Calculated properties

polar orthorhombic (Pca21) HfO<sub>2</sub> with Ti on 6.25% of the cation sites, (001) thin film under -2% epitaxial strain, equal biaxial, one Hf<sub>30</sub>Ti<sub>2</sub>O<sub>64</sub> SQS supercell, single-domain, Cartesian 1 along the longest lattice vector of the polar cell, 3 along +P with fluorite as the zero of polarization
functional: r²SCAN+rVV10
remark: not checked against measurements
C<sub>11</sub>: 478 GPa
C<sub>22</sub>: 425 GPa
C<sub>33</sub>: 437 GPa
C<sub>23</sub>: 155 GPa
C<sub>13</sub>: 143 GPa
C<sub>12</sub>: 204 GPa

wurtzite AlN with Mg on 8.33% of the cation sites and Hf on 8.33% of the cation sites, (0001) film at +3% biaxial strain, one quasi-random Al40Mg4Hf4N48 cell, single domain
functional: DFT (PBEsol)
remark: not checked against measurements
C<sub>11</sub>: 294 GPa
C<sub>12</sub>: 107 GPa
C<sub>13</sub>: 114 GPa
C<sub>33</sub>: 188 GPa
C<sub>44</sub>: 115 GPa

wurtzite Al0.67Sc0.33N with Ga on 16.7% of the cation sites, (0001) film at -3% biaxial strain, one quasi-random Al24Sc16Ga8N48 cell, single domain
functional: DFT (PBEsol)
remark: not checked against measurements
C<sub>11</sub>: 313 GPa
C<sub>12</sub>: 164 GPa
C<sub>13</sub>: 136 GPa
C<sub>33</sub>: 280 GPa
C<sub>44</sub>: 68 GPa

wurtzite AlN with 16.7% Ca and 16.7% Si on the cation sublattice, (0001) film, +1% epitaxial strain, one Al<sub>32</sub>Ca<sub>8</sub>Si<sub>8</sub>N<sub>48</sub> SQS supercell, single-domain state
functional: r²SCAN+rVV10
remark: not checked against measurements
C<sub>11</sub>: 300 GPa
C<sub>12</sub>: 119 GPa
C<sub>13</sub>: 100 GPa
C<sub>33</sub>: 282 GPa
C<sub>44</sub>: 96 GPa

Sc-substituted wurtzite GaN (41.7% cation-site substitution), (0001) film, -1% epitaxial strain, one Ga<sub>28</sub>Sc<sub>20</sub>N<sub>48</sub> SQS supercell, single-domain state
functional: DFT (PBEsol)
remark: not checked against measurements
C<sub>11</sub>: 269 GPa
C<sub>12</sub>: 142 GPa
C<sub>13</sub>: 127 GPa
C<sub>33</sub>: 218 GPa
C<sub>44</sub>: 66 GPa

wurtzite AlN with Mg on 25% of the cation sites and Si on 25% of the cation sites, stress-free, one quasi-random Al24Mg12Si12N48 cell, single domain
functional: DFT (PBEsol)
remark: not checked against measurements
C<sub>11</sub>: 332 GPa
C<sub>12</sub>: 126 GPa
C<sub>13</sub>: 104 GPa
C<sub>33</sub>: 310 GPa
C<sub>44</sub>: 101 GPa

wurtzite AlN with 4.17% Mg and 2.08% Ta on the cation sublattice, zero stress, one Al<sub>45</sub>Mg<sub>2</sub>TaN<sub>48</sub> special quasirandom structure (SQS), single-domain
functional: r²SCAN+rVV10
remark: not checked against measurements
C<sub>11</sub>: 389 GPa
C<sub>12</sub>: 139 GPa
C<sub>13</sub>: 110 GPa
C<sub>33</sub>: 354 GPa
C<sub>44</sub>: 117 GPa

Ge-doped polar orthorhombic (Pca2_1) ZrO<sub>2</sub> with Ge on 3.12% of the cation sites and uncompensated vacancies on 3.12% of the O sites, no applied stress, random alloy modelled by one Zr<sub>31</sub>GeO<sub>62</sub> SQS, single-domain, axis convention: 1 the longest axis, 3 parallel to P on the fluorite-referenced branch
functional: DFT (PBEsol)
remark: not checked against measurements
C<sub>11</sub>: 336 GPa
C<sub>22</sub>: 338 GPa
C<sub>33</sub>: 327 GPa
C<sub>23</sub>: 114 GPa
C<sub>13</sub>: 104 GPa
C<sub>12</sub>: 135 GPa

wurtzite AlN with B on 4.17% of the cation sites and Y on 4.17% of the cation sites, stress-free, one quasi-random Al44B2Y2N48 cell, single domain
functional: hybrid DFT (HSE06)
remark: not checked against measurements
C<sub>11</sub>: 382 GPa
C<sub>12</sub>: 142 GPa
C<sub>13</sub>: 117 GPa
C<sub>33</sub>: 363 GPa
C<sub>44</sub>: 115 GPa

Gd-substituted wurtzite AlN (25% cation-site substitution), zero stress, one Al<sub>36</sub>Gd<sub>12</sub>N<sub>48</sub> special quasirandom structure (SQS), single-domain
functional: DFT (PBEsol)
remark: not checked against measurements
C<sub>11</sub>: 263 GPa
C<sub>12</sub>: 126 GPa
C<sub>13</sub>: 114 GPa
C<sub>33</sub>: 250 GPa
C<sub>44</sub>: 75 GPa

wurtzite GaN with 8.33% Zn and 8.33% Zr on the cation sublattice, zero stress, one Ga<sub>40</sub>Zn<sub>4</sub>Zr<sub>4</sub>N<sub>48</sub> special quasirandom structure (SQS), single-domain
functional: DFT (LDA)
remark: not checked against measurements
C<sub>11</sub>: 329 GPa
C<sub>12</sub>: 141 GPa
C<sub>13</sub>: 112 GPa
C<sub>33</sub>: 338 GPa
C<sub>44</sub>: 83 GPa

Sn-doped polar orthorhombic (Pca2_1) ZrO<sub>2</sub> with Sn on 3.12% of the cation sites and uncompensated vacancies on 1.56% of the O sites, no applied stress, random alloy modelled by one Zr<sub>31</sub>SnO<sub>63</sub> SQS, single-domain, axis convention: 1 the longest axis, 3 parallel to P on the fluorite-referenced branch
functional: DFT (r2SCAN)
remark: not checked against measurements
C<sub>11</sub>: 335 GPa
C<sub>22</sub>: 363 GPa
C<sub>33</sub>: 364 GPa
C<sub>23</sub>: 119 GPa
C<sub>13</sub>: 94 GPa
C<sub>12</sub>: 123 GPa

wurtzite GaN with 16.7% Be and 16.7% Si on the cation sublattice, zero stress, one Ga<sub>32</sub>Be<sub>8</sub>Si<sub>8</sub>N<sub>48</sub> special quasirandom structure (SQS), single-domain
functional: hybrid DFT (HSE06)
remark: not checked against measurements
C<sub>11</sub>: 367 GPa
C<sub>12</sub>: 120 GPa
C<sub>13</sub>: 95 GPa
C<sub>33</sub>: 408 GPa
C<sub>44</sub>: 110 GPa

ZrO<sub>2</sub>:La (Pca2₁, 6.25% cation-site substitution, 1.56% of O sites vacant for charge balance), (111) thin film under 0% epitaxial strain, equal biaxial, one Zr<sub>30</sub>La<sub>2</sub>O<sub>63</sub> SQS supercell, single-domain, Cartesian 1 along the longest lattice vector of the polar cell, 3 along +P with fluorite as the zero of polarization
functional: r²SCAN+rVV10
remark: not checked against measurements
C<sub>11</sub>: 340 GPa
C<sub>22</sub>: 352 GPa
C<sub>33</sub>: 353 GPa
C<sub>23</sub>: 120 GPa
C<sub>13</sub>: 106 GPa
C<sub>12</sub>: 133 GPa

wurtzite Al<sub>0.75</sub>Sc<sub>0.25</sub>N with 8.33% Ca and 8.33% Ti on the cation sublattice, zero stress, one Al<sub>28</sub>Sc<sub>12</sub>Ti<sub>4</sub>Ca<sub>4</sub>N<sub>48</sub> special quasirandom structure (SQS), single-domain
functional: DFT (LDA)
remark: not checked against measurements
C<sub>11</sub>: 281 GPa
C<sub>12</sub>: 155 GPa
C<sub>13</sub>: 136 GPa
C<sub>33</sub>: 182 GPa
C<sub>44</sub>: 93 GPa

hafnium-doped wurtzite Al<sub>0.67</sub>Sc<sub>0.33</sub>N (18.8% of the cation sites) with 6.25% compensating cation vacancies, zero stress, one Al<sub>20</sub>Sc<sub>16</sub>Hf<sub>9</sub>N<sub>48</sub> special quasirandom structure (SQS), single-domain
functional: DFT (r2SCAN)
remark: not checked against measurements
C<sub>11</sub>: 259 GPa
C<sub>12</sub>: 162 GPa
C<sub>13</sub>: 132 GPa
C<sub>33</sub>: 131 GPa
C<sub>44</sub>: 116 GPa

yttrium-doped wurtzite AlN, 8.33% of cation sites, column-ordered along the c direction, no external stress, supercell composition Al<sub>44</sub>Y<sub>4</sub>N<sub>48</sub>, one polar domain
functional: r²SCAN+rVV10
remark: not checked against measurements
C<sub>11</sub>: 361 GPa
C<sub>12</sub>: 143 GPa
C<sub>13</sub>: 109 GPa
C<sub>33</sub>: 356 GPa
C<sub>44</sub>: 108 GPa

wurtzite Al0.83Sc0.17N with In on 4.17% of the cation sites, stress-free, one quasi-random Al38Sc8In2N48 cell, single domain
functional: hybrid DFT (HSE06)
remark: not checked against measurements
C<sub>11</sub>: 344 GPa
C<sub>12</sub>: 143 GPa
C<sub>13</sub>: 124 GPa
C<sub>33</sub>: 288 GPa
C<sub>44</sub>: 106 GPa

B-substituted wurtzite Al<sub>0.67</sub>Sc<sub>0.33</sub>N (12.5% cation-site substitution), zero stress, one Al<sub>26</sub>Sc<sub>16</sub>B<sub>6</sub>N<sub>48</sub> special quasirandom structure (SQS), single-domain
functional: DFT (r2SCAN)
remark: not checked against measurements
C<sub>11</sub>: 293 GPa
C<sub>12</sub>: 147 GPa
C<sub>13</sub>: 121 GPa
C<sub>33</sub>: 185 GPa
C<sub>44</sub>: 97 GPa

wurtzite AlN with 8.33% Zn and 8.33% Si on the cation sublattice, zero stress, one Al<sub>40</sub>Zn<sub>4</sub>Si<sub>4</sub>N<sub>48</sub> special quasirandom structure (SQS), single-domain
functional: DFT (r2SCAN)
remark: not checked against measurements
C<sub>11</sub>: 395 GPa
C<sub>12</sub>: 136 GPa
C<sub>13</sub>: 105 GPa
C<sub>33</sub>: 379 GPa
C<sub>44</sub>: 117 GPa

HfO<sub>2</sub>:Ca (Pca2₁, 3.12% cation-site substitution, 1.56% of O sites vacant for charge balance), (001) thin film under -3% epitaxial strain, equal biaxial, one Hf<sub>31</sub>CaO<sub>63</sub> SQS supercell, single-domain, Cartesian 1 along the longest lattice vector of the polar cell, 3 along +P with fluorite as the zero of polarization
functional: r²SCAN+rVV10
remark: not checked against measurements
C<sub>11</sub>: 482 GPa
C<sub>22</sub>: 403 GPa
C<sub>33</sub>: 443 GPa
C<sub>23</sub>: 163 GPa
C<sub>13</sub>: 157 GPa
C<sub>12</sub>: 225 GPa

O-deficient orthorhombic Pca2_1 Hf<sub>0.5</sub>Zr<sub>0.5</sub>O<sub>2</sub> with uncompensated vacancies on 4.69% of the O sites, no applied stress, random alloy modelled by one Hf<sub>16</sub>Zr<sub>16</sub>O<sub>61</sub> SQS, single-domain, axis convention: 1 the longest axis, 3 parallel to P on the fluorite-referenced branch
functional: hybrid DFT (HSE06)
remark: not checked against measurements
C<sub>11</sub>: 364 GPa
C<sub>22</sub>: 390 GPa
C<sub>33</sub>: 358 GPa
C<sub>23</sub>: 122 GPa
C<sub>13</sub>: 105 GPa
C<sub>12</sub>: 144 GPa

polar orthorhombic (space group No. 29) Hf<sub>0.5</sub>Zr<sub>0.5</sub>O<sub>2</sub> co-substituted with Al (3.12% of cation sites) and Ga (3.12% of cation sites) plus compensating O-site vacancies (1.56% of O sites), no applied stress, random alloy modelled by one Hf<sub>15</sub>Zr<sub>15</sub>AlGaO<sub>63</sub> SQS, single-domain, axis convention: 1 the longest axis, 3 parallel to P on the fluorite-referenced branch
functional: DFT (LDA)
remark: not checked against measurements
C<sub>11</sub>: 358 GPa
C<sub>22</sub>: 396 GPa
C<sub>33</sub>: 395 GPa
C<sub>23</sub>: 138 GPa
C<sub>13</sub>: 115 GPa
C<sub>12</sub>: 150 GPa

wurtzite GaN with Zn on 16.7% of the cation sites and Zr on 16.7% of the cation sites, (0001) film at 0% biaxial strain, one quasi-random Ga32Zn8Zr8N48 cell, single domain
functional: r²SCAN+rVV10
remark: not checked against measurements
C<sub>11</sub>: 292 GPa
C<sub>12</sub>: 138 GPa
C<sub>13</sub>: 116 GPa
C<sub>33</sub>: 269 GPa
C<sub>44</sub>: 76 GPa

Y-substituted wurtzite AlN (50% cation-site substitution), zero stress, one Al<sub>24</sub>Y<sub>24</sub>N<sub>48</sub> special quasirandom structure (SQS), single-domain
functional: DFT (r2SCAN)
remark: not checked against measurements
C<sub>11</sub>: 206 GPa
C<sub>12</sub>: 123 GPa
C<sub>13</sub>: 113 GPa
C<sub>33</sub>: 173 GPa
C<sub>44</sub>: 75 GPa

HfO<sub>2</sub>:Er (Pca2₁, 18.8% cation-site substitution, 4.69% of O sites vacant for charge balance), no applied stress, random alloy modelled by one Hf<sub>26</sub>Er<sub>6</sub>O<sub>61</sub> SQS, single-domain, axis convention: 1 the longest axis, 3 parallel to P on the fluorite-referenced branch
functional: r²SCAN+rVV10
remark: not checked against measurements; the polar phase is strongly distorted
C<sub>11</sub>: 349 GPa
C<sub>22</sub>: 412 GPa
C<sub>33</sub>: 411 GPa
C<sub>23</sub>: 138 GPa
C<sub>13</sub>: 118 GPa
C<sub>12</sub>: 128 GPa

ZrO<sub>2</sub>:Mn (Pca2₁, 6.25% cation-site substitution, 3.12% of O sites vacant for charge balance), no applied stress, random alloy modelled by one Zr<sub>30</sub>Mn<sub>2</sub>O<sub>62</sub> SQS, single-domain, axis convention: 1 the longest axis, 3 parallel to P on the fluorite-referenced branch
functional: DFT (LDA)
remark: not checked against measurements
C<sub>11</sub>: 357 GPa
C<sub>22</sub>: 360 GPa
C<sub>33</sub>: 362 GPa
C<sub>23</sub>: 129 GPa
C<sub>13</sub>: 121 GPa
C<sub>12</sub>: 149 GPa

Y-substituted wurtzite Al<sub>0.83</sub>Sc<sub>0.17</sub>N (8.33% cation-site substitution), zero stress, one Al<sub>36</sub>Sc<sub>8</sub>Y<sub>4</sub>N<sub>48</sub> special quasirandom structure (SQS), single-domain
functional: hybrid DFT (HSE06)
remark: not checked against measurements
C<sub>11</sub>: 313 GPa
C<sub>12</sub>: 148 GPa
C<sub>13</sub>: 127 GPa
C<sub>33</sub>: 247 GPa
C<sub>44</sub>: 101 GPa

polar orthorhombic (Pca21) Hf0.5Zr0.5O2 with La on 6.25% of the cation sites and compensating vacancies on 1.56% of the O sites, (001) film at +1% biaxial strain, one quasi-random Hf15Zr15La2O63 cell, single domain, axis 1 the long one and 3 along the polarization as counted from fluorite
functional: DFT (PBEsol)
remark: not checked against measurements
C<sub>11</sub>: 297 GPa
C<sub>22</sub>: 343 GPa
C<sub>33</sub>: 337 GPa
C<sub>23</sub>: 113 GPa
C<sub>13</sub>: 94 GPa
C<sub>12</sub>: 109 GPa

HfO<sub>2</sub>:Ba (Pca2₁, 6.25% cation-site substitution, 3.12% of O sites vacant for charge balance), no applied stress, random alloy modelled by one Hf<sub>30</sub>Ba<sub>2</sub>O<sub>62</sub> SQS, single-domain, axis convention: 1 the longest axis, 3 parallel to P on the fluorite-referenced branch
functional: r²SCAN+rVV10
remark: not checked against measurements
C<sub>11</sub>: 362 GPa
C<sub>22</sub>: 339 GPa
C<sub>33</sub>: 351 GPa
C<sub>23</sub>: 111 GPa
C<sub>13</sub>: 105 GPa
C<sub>12</sub>: 130 GPa

HfO<sub>2</sub>:Be (Pca2₁, 3.12% cation-site substitution, 1.56% of O sites vacant for charge balance), (001) thin film under 0% epitaxial strain, equal biaxial, one Hf<sub>31</sub>BeO<sub>63</sub> SQS supercell, single-domain, Cartesian 1 along the longest lattice vector of the polar cell, 3 along +P with fluorite as the zero of polarization
functional: r²SCAN+rVV10
remark: not checked against measurements
C<sub>11</sub>: 378 GPa
C<sub>22</sub>: 391 GPa
C<sub>33</sub>: 378 GPa
C<sub>23</sub>: 124 GPa
C<sub>13</sub>: 113 GPa
C<sub>12</sub>: 148 GPa

B-substituted wurtzite GaN (4.17% cation-site substitution), (0001) film, -1% epitaxial strain, one Ga<sub>46</sub>B<sub>2</sub>N<sub>48</sub> SQS supercell, single-domain state
functional: r²SCAN+rVV10
remark: not checked against measurements
C<sub>11</sub>: 392 GPa
C<sub>12</sub>: 154 GPa
C<sub>13</sub>: 105 GPa
C<sub>33</sub>: 435 GPa
C<sub>44</sub>: 99 GPa